the Si adatom on Si-terminated MnP-type PdSi(100), ideal cut
functional: PBEsol + transition-state theory with r2SCAN vibrations
remark: the same calculation in r2SCAN missed its lab check on pure metals' adatoms; a lower path may exist; another, rearranged cut of this plane is lower; this ideal face wouldn't be stable in equilibrium
log10 of the defect diffusivity perpendicular to [010] in cm²/s at 300 °C: -6.8

pentatitanium trisilicide (Ti₅Si₃) [P6₃/mcm], titanium–silicon divacancy
functional: r2SCAN + transition-state theory with r2SCAN vibrations
remark: this method missed its lab check on diffusion in compounds; uses lower magnetic states in which it wasn't relaxed
base-10 logarithm of the c-axis defect diffusivity in cm²/s at 300 °C: -12.7

Sc vacancy on Al-terminated L12 Al3Sc(210), unreconstructed, termination with the lowest surface energy
functional: PBEsol + transition-state theory with r2SCAN vibrations
remark: the same calculation in r2SCAN missed its lab check on pure metals' adatoms; its lowest form is Al vacancy plus Sc vacancy plus Al adatom; a lower form of the defect may exist; this ideal face wouldn't be stable in equilibrium
log10 of the defect diffusivity along [001] in cm²/s at 300 °C: -23.6
common logarithm of the surface mass-transport product δD (cm³/s) for diffusion along [001] in stoichiometric material at 100 °C: -52.3
common logarithm of the surface mass-transport product δD (cm³/s) for diffusion along [001] in stoichiometric material at 300 °C: -37.0
common logarithm of the surface mass-transport product δD (cm³/s) for diffusion along [001] in stoichiometric material at 400 °C: -32.8

Al₃Li [Pm3̄m], aluminum–lithium divacancy
functional: r2SCAN + transition-state theory with r2SCAN vibrations
remark: this method missed its lab check on diffusion in compounds; its lowest form is 2 × Li vacancy plus Li on Al's site
base-10 logarithm of the defect diffusivity in cm²/s at 300 °C: -8.0

NbSi2 [P6222], Si on Nb's site paired with one Nb vacancy
functional: r2SCAN + transition-state theory with r2SCAN vibrations
remark: this method missed its lab check on diffusion in compounds; a lower path may exist
base-10 logarithm of the c-axis defect diffusivity in cm²/s at 300 °C: -36.4

Ni2Si [Pnma], Si on Ni's site paired with one Ni vacancy
functional: PBEsol + transition-state theory with r2SCAN vibrations
remark: the same calculation in r2SCAN missed its lab check on diffusion in compounds
log10(D_defect,b / cm² s⁻¹) at 300 °C: -14.1

AlAu [P2₁/m], Au interstitial (Auᵢ), β = 92°
functional: r2SCAN + transition-state theory with r2SCAN vibrations
remark: this method missed its lab check on diffusion in compounds
log10(D_defect,b / cm² s⁻¹) at 300 °C: -6.7

La vacancy on the La-terminated C15-Al₂La(331) surface, unreconstructed, termination with the lowest surface energy
functional: r2SCAN + transition-state theory with r2SCAN vibrations
remark: this method missed its lab check on pure metals' adatoms; this ideal face wouldn't be stable in equilibrium
log10 of the defect diffusivity along [1̄10] in cm²/s at 300 °C: -18.5
common logarithm of the surface mass-transport product δD (cm³/s) for diffusion along [1̄10] in stoichiometric material at 100 °C: -48.8
common logarithm of the surface mass-transport product δD (cm³/s) for diffusion along [1̄10] in stoichiometric material at 300 °C: -35.0
common logarithm of the surface mass-transport product δD (cm³/s) for diffusion along [1̄10] in stoichiometric material at 400 °C: -31.2